{"compound": "CsPt3RbS4", "space_group": "Cmmm", "method": "DFT (PBEsol)", "volume [Å³/atom]": 25.6}
{"compound": "CuIn2LiSe4", "space_group": "I-4", "system": "-1.5% biaxial strain in the (001) plane", "method": "DFT (PBEsol)", "volume [Å³/atom]": 24.6}
{"compound": "Cd8Se7Te", "space_group": "C2/m", "method": "PET-OMAD-S (machine-learned potential)", "volume [Å³/atom]": 23.0}
{"compound": "CsH2Rb", "space_group": "R-3m", "method": "r2SCAN+D3(BJ)", "volume [Å³/atom]": 28.9}
{"compound": "Ga2InN6Sc3", "space_group": "P3m1", "system": "-2.4% biaxial strain in the (0001) plane", "method": "DFT (r2SCAN)", "volume [Å³/atom]": 10.5}
{"compound": "ReS2Se2W", "space_group": "P-6m2", "system": "-2% uniaxial strain along [1-100]", "method": "PBE+D3(BJ)", "volume [Å³/atom]": 17.9}
{"compound": "Re2SeTe3", "space_group": "P3m1", "method": "PBE+D3(BJ)", "volume [Å³/atom]": 23.1}
{"compound": "Al4CdO8Zn", "space_group": "F-43m", "method": "MACE-MPA-0 (machine-learned potential)", "volume [Å³/atom]": 10.3}
{"compound": "double perovskite BiBr6Cs2Cu", "method": "DFT (r2SCAN)", "volume [Å³/atom]": 33.7}
{"compound": "AlGaInSb3", "space_group": "P3m1", "method": "DFT (PBE)", "volume [Å³/atom]": 32.2}
{"compound": "stannite copper manganese tin sulfide", "method": "MACE-MPA-0 (machine-learned potential)", "volume [Å³/atom]": 20.6}
{"compound": "Al3Ni5Zn2", "space_group": "P4/mmm", "system": "+1% biaxial strain in the (100) plane", "method": "DFT (PBE)", "volume [Å³/atom]": 12.2}